Calculated properties

1. amorphous SiO2 with 4.1 OH/nm², reaction O-H* + MoCl5 → O-MoCl4* + HCl at a full inhibitor layer of methanesulfonic acid (bound by MeSO3H + OH* → CH3SO3* + H2O; 3.4 per nm²), less one molecule per cell,, 1.45 nm² cell, gas at 10 Pa: transition-state theory on optB88-vdW//r²SCAN+rVV10 (remark: not checked against measurements; an unconfirmed saddle; one patch of a glass that a learned potential made; the slab has a lower form; with estimated vibrations) base-10 logarithm of the unimolecular rate constant from the adsorbed state in s⁻¹ at 400 °C 0.5
2. reduced-density amorphous InGaZnO4 (ρ = 4.75 g cm⁻³), O atom (neighbours Ga at 1.81 Å (which has 4 O), Zn at 1.92 Å (4 O), In at 2.12 Å (5 O); 3.58 Å from the defect) at an O vacancy holding one H (charge -1; as H on metal; the missing O was bonded to 2 In and 1 Ga; nearest metals Ga at 1.8 Å, In at 2.2 Å, Zn at 2.7 Å, Ga at 3.0 Å and In at 3.2 Å): HSE06 ΔSCF on r²SCAN geometries (remark: not checked against measurements; a learned potential made the glass; it may ionize in a larger cell; metals trap two of the electrons, and in HSE06 such forms are almost never as stable as charge +1; without the cell's charged background, about 0.2 eV higher per unit of positive charge) O 1s core-level binding energy shift relative to the O average in the defect-free film -0.35 eV
3. clean Ru(0001), inhibitor layer of phenylphosphonic acid (bound by PhPO3H2 → PC6H6O3* + ½ H2), 1.57 nm² cell: RPBE//r²SCAN+rVV10 (remark: r2SCAN+rVV10 missed its lab check on layers' densities and losses) differential reaction energy per molecule between coverages of 0 and 0.6 nm⁻² -1.42 eV, differential reaction energy per molecule between coverages of 0.6 and 1.3 nm⁻² -1.10 eV, differential reaction energy per molecule between coverages of 1.3 and 1.9 nm⁻² -0.81 eV, differential reaction energy per molecule between coverages of 1.9 and 2.5 nm⁻² 0.74 eV